DFT results

the reaction RuCl2(CO)3* + H* → RuCl(CO)3* + HCl* on Al/Ru-terminated RuAl(110) / r2SCAN+rVV10//rev-vdW-DF2 (remark: this method puts whole depositions too far uphill; the slab's lower magnetic state isn't used) / ΔrE for separately adsorbed species 0.99 eV
the reaction Al(hfac)I* → Al(hfac)* + I* on Al/Cu-terminated θ-CuAl2(101), hfac: hexafluoroacetylacetonate / rev-vdW-DF2 (remark: this method puts whole depositions too far uphill) / ΔrE for separately adsorbed species 0.13 eV